First-principles data

With GGA-PBEsol, we obtain for La₅TlSe₃S (space group Cm) an average DOS within approximately ±0.4 eV of the Fermi level of 0.508 states/eV per atom and a ΔE_mix vs. I4/m La₅TlSe₄ and I4/m La₅TlS₄ of 4.205 meV per atom.

With GGA-PBEsol, we obtain for a neutral Nb vacancy (site 7 of 7) in Nb13W3 (space group Amm2) (32-atom cell, Nb-rich) a formation energy E_f of 3.0 eV.

With MS0, we obtain for a tellurium dopant on a selenium site (next to 1 Nb and 2 Zr) in a sheet of Zr₂NbSe₆ (substitution level 1/18) an electron work function of 5.1 eV.

With SevenNet-l3i5 (machine-learned potential), we obtain for the (100) surface of Y4CSn2 (space group I4/mmm) (4.7 Å film) a surface energy σ of 0.9 J m-2.